Q: What does r2SCAN+rVV10 give for Sr3Ir in No. 148?
A: The density is 4.47 g/cm³, the energy of cohesion is 3.43 eV per atom and the N(EF) is 0.61 per eV per atom.